Computed values

r2SCAN predicts that TiCoAl2 (space group R3m, #160) has a density of states within about 0.2 eV of the Fermi level of 0.909 states/eV per atom and a mean Fermi velocity of 2.381 10⁵ m/s.
PBEsol gives the Cd2Zn3STe4(11-20) surface (space group R3m, #160) (film thickness 8.6 Å) a surface energy of 0.19 J/m2.
r2SCAN+D3(BJ)-ATM+SOC gives neutral interstitial H (H_i) in BaPtBi (space group P-6m2, #187) (24 atoms/cell) a density of states within about 0.4 eV of the Fermi level of 0.571 states/eV per atom.
HSE06 predicts that Au replacing W (Au_W) in WRh3 (space group P6_3/mmc, #194) (site fraction 1/6) has a density of states within about 0.4 eV of the Fermi level of 0.656 states/eV per atom.
GAM gives Y4HfN5 (space group I4/m, #87) a density of states within about 0.4 eV of the Fermi level of 0.145 states/eV per atom.
PET-OMAD-S (machine-learned potential) gives Ga replacing Al (Ga_Al) (site 1 of 4) in SrLa3Al8 (space group P3m1, #156) (site fraction 1/24) a substitution energy of -0.22 eV.
BLYP+D3(BJ) predicts that CsLiCdO2 (space group P-1) has a mean electron effective mass of 0.34 m_e.
optB88-vdW predicts that a neutral Au-on-In antisite (site 4 of 4) in Au7AgIn6Sn2 (space group Pmm2) (32-atom cell) has a density of states within about 0.4 eV of the Fermi level of 0.332 states/eV per atom.